Calculated properties

[DFT-PBEsol] Hf3TaSe8 (hafnium tantalum selenide), neutral antisite tantalum on the hafnium sublattice (TaHf) (site 2 of 2) in a sheet, simulation box of 36 atoms: electronic density of states near the Fermi level (within about 0.4 eV) = 0.299 states/eV per atom
[HSE12s] intermetallic Ta5Pd (space group P-1, no. 2): calculated Eg = 0.0 eV